| crystal | system | functional | remark | result |
|---|---|---|---|---|
| YAg(100) (Pm-3m)/PrScO3(101) (Pnma) | - | r2SCAN+rVV10 with HSE06 band edges | this method failed a lab check: a barrier's change between two metals on one substrate; 4f levels left out | electron barrier 1.42 eV; hole barrier 4.64 eV |
| Co2FeSi(110) (Fm-3m)/GaP(110) (F-43m) | - | r2SCAN+rVV10 with HSE06 band edges | this method failed a lab check: a barrier's change between two metals on one substrate | electron barrier 0.58 eV; hole barrier 1.64 eV |
| Pd5B2(11-1) (C2/c)/BaTiO3(100) (P4mm) | - | r2SCAN+rVV10 with HSE06 band edges | this method failed a lab check: a barrier's change between two metals on one substrate | electron barrier 0.39 eV; hole barrier 2.90 eV |
| VPd2/ZnO(000-1) interface | - | r2SCAN with HSE06 band edges | this method failed its lab check | electron barrier -0.08 eV; hole barrier 2.58 eV |
| Pt(001) on a Sr-ended SrHfO3(010) substrate | - | r2SCAN+rVV10 with HSE06 band edges | - | electron barrier 2.91 eV |
| LaPd3/InP(001) interface | - | r2SCAN with HSE06 band edges | this method failed its lab check | electron barrier 0.24 eV; hole barrier 1.10 eV |
| Rh3Te2/ZnO(000-1) interface | - | r2SCAN with HSE06 band edges | this method failed its lab check | electron barrier 1.18 eV; hole barrier 1.32 eV |
| PdSi/GaAs(110) interface | - | r2SCAN with HSE06 band edges | this method failed a lab check: a barrier's change between two contacts on one III–V crystal; this method failed a lab check: a barrier's change between two nitrides or other such compounds on Si or Ge | electron barrier 0.77 eV; hole barrier 0.46 eV |
| Rh(111) on a corundum-type Al2O3(0001) substrate | - | r2SCAN+rVV10 with HSE06 band edges | - | electron barrier 5.54 eV |
| TiRe(110) (Pm-3m)/CdZnTe2(100) (P-4m2) [zincblende (110)] | - | r2SCAN+rVV10 with HSE06 band edges | this method failed a lab check: a barrier's change between two metals on one substrate | electron barrier 0.30 eV; hole barrier 1.23 eV |
| HfGe2 on InP(110) | - | r2SCAN with HSE06 band edges | this method failed a lab check: a barrier's change between two contacts on one III–V crystal; this method failed a lab check: a barrier's change between two nitrides or other such compounds on Si or Ge | electron barrier 0.11 eV; hole barrier 1.22 eV |
| V/AlGaSb2(001) interface | - | r2SCAN with HSE06 band edges | this method failed a lab check: a barrier's change between two contacts on one III–V crystal; this method failed a lab check: a barrier's change between two nitrides or other such compounds on Si or Ge | electron barrier 0.51 eV; hole barrier 0.33 eV |
| Bi in place of Si at the interface of Ti5Si3(0001) on Si(111) | 1.95×10¹⁴ per cm² | r2SCAN | a nearly equal site gives another shift; an idealized interface; this method failed its lab check | electron barrier 0.28 eV; hole barrier 0.50 eV |
| I41md TaAs(101) on Pmn21 Cu2MgSiS4(110) | - | r2SCAN+rVV10 with HSE06 band edges | this method failed a lab check: a barrier's change between two metals on one substrate | electron barrier 1.75 eV; hole barrier 1.35 eV |
| Mg/SiGe(001) interface | - | r2SCAN with HSE06 band edges | - | electron barrier 0.34 eV; hole barrier 0.70 eV |
| Ti3Al(0001) (P63/mmc)/SrMg2As2(0001) (P-3m1) | - | r2SCAN+rVV10 with HSE06 band edges | this method failed a lab check: a barrier's change between two metals on one substrate | electron barrier 0.35 eV; hole barrier 1.50 eV |
| In(101) (I4/mmm)/AlNbO4(001) (C2/m) | - | r2SCAN+rVV10 with HSE06 band edges | this method failed a lab check: a barrier's change between two metals on one substrate | electron barrier 0.36 eV; hole barrier 4.76 eV |
| S in place of Si at the interface of CoSi2(110) on Si(110) | 1.59×10¹⁴ per cm² | HSE06 | an idealized interface; the same calculation in r2SCAN failed its lab check | electron barrier 0.36 eV; hole barrier 0.79 eV |
| VPt2/AlGaAs2(001) interface | - | r2SCAN with HSE06 band edges | this method failed its lab check | electron barrier 0.98 eV; hole barrier 0.76 eV |
| Nb3Pt(110) (Pm-3n)/Al2O3(01-12) (R-3c) | - | r2SCAN+rVV10 with HSE06 band edges | this method failed a lab check: a barrier's change between two metals on one substrate | electron barrier 2.97 eV; hole barrier 5.23 eV |
| Sc2C(0001) (P-3m1)/WSe2(0001) (P63/mmc) | - | r2SCAN+rVV10 with HSE06 band edges | this method failed a lab check: a barrier's change between two metals on one substrate | electron barrier 0.48 eV; hole barrier 0.94 eV |
| PtGe2 on ZnO(0001) | - | r2SCAN with HSE06 band edges | this method failed its lab check | electron barrier 0.14 eV; hole barrier 2.36 eV |
| Zr(0001) on a SnO2(110) substrate | - | r2SCAN+rVV10 with HSE06 band edges | - | electron barrier -0.83 eV |
| Ta2C/GaN(000-1) interface | - | r2SCAN with HSE06 band edges | this method failed its lab check | electron barrier 0.83 eV; hole barrier 2.33 eV |
| CuZn(110) on a brookite-type TiO2(001) substrate | - | r2SCAN+rVV10 with HSE06 band edges | - | electron barrier 0.55 eV |
| CoSn(10-10) (P6/mmm)/ZrS2(0001) (P-3m1) | - | r2SCAN+rVV10 with HSE06 band edges | this method failed a lab check: a barrier's change between two metals on one substrate | electron barrier 0.21 eV; hole barrier 1.46 eV |
| W on InAlP2(001) | - | r2SCAN with HSE06 band edges | this method failed a lab check: a barrier's change between two contacts on one III–V crystal; this method failed a lab check: a barrier's change between two nitrides or other such compounds on Si or Ge | electron barrier 1.13 eV; hole barrier 1.11 eV |
| I4/m Zr5Te4(100) on Fd-3m MgSc2S4(110) | - | r2SCAN+rVV10 with HSE06 band edges | this method failed a lab check: a barrier's change between two metals on one substrate | electron barrier 0.09 eV; hole barrier 2.51 eV |
| Sc(0001)/GaTe monolayer junction | - | r2SCAN+rVV10 with HSE06 band edges | the sheet didn't stay whole; this method failed a lab check: a barrier's change between two contacts, against spectra | electron barrier 0.886 eV; hole barrier 1.236 eV |
| Co(0001) (P63/mmc)/SrCO3(100) (Pnma) | - | r2SCAN+rVV10 with HSE06 band edges | this method failed a lab check: a barrier's change between two metals on one substrate | electron barrier 2.71 eV; hole barrier 3.70 eV |
| Sn/AlGaSb2(001) interface | - | r2SCAN with HSE06 band edges | this method failed a lab check: a barrier's change between two contacts on one III–V crystal; this method failed a lab check: a barrier's change between two nitrides or other such compounds on Si or Ge | electron barrier 0.06 eV; hole barrier 0.79 eV |
| IrO2(110)/SnS monolayer junction | - | r2SCAN+rVV10 with HSE06 band edges | the sheet didn't stay whole; this method failed a lab check: a barrier's change between two contacts, against spectra | electron barrier 1.096 eV; hole barrier 1.041 eV |